compound & space group & theory & formation energy [eV per atom] \\
\hline
rhombohedral CuCoOSe & R3m & DFT-PBE & -0.33 \\